otherwise clean GaN(10-10), reaction CH3* + H* → CH4(g) (recombinative desorption) at two top atoms that face each other across a trough (Ga-CH3 and N-H), 1.32 nm² cell / r2SCAN+rVV10 / Bader charge of reacting Ga (TS) 1.63 e / Bader charge of reacting N (TS) -1.57 e / Bader charge of reacting H (TS) 0.38 e / Bader charge of reacting C (TS) -0.48 e